DFT results

At the r²SCAN+rVV10 level, CaMg2Bi2 (P-3m1) (at 300 K) shows an intragrain lattice thermal conductivity along a for a grain size of 100 nm of 3.1 W m-1 K-1, a κL along b in a single 100 nm grain of 3.1 W m-1 K-1 and a c-axis lattice thermal conductivity of a single 100 nm grain of 2.8 W m-1 K-1.

According to r²SCAN, Ti2Fe3Sb2 (R3m) (at 600 K) has an intragrain lattice thermal conductivity along a for a grain size of 100 nm of 4.0 W m-1 K-1, a κL along b in a single 100 nm grain of 4.0 W m-1 K-1 and a c-axis lattice thermal conductivity of a single 100 nm grain of 3.6 W m-1 K-1.